Computed values

Crystal; Method; Mixing energy relative to Zr and Al in the Fm-3m structure [meV atom⁻¹]
cubic ZrAl3; PBE; -477.2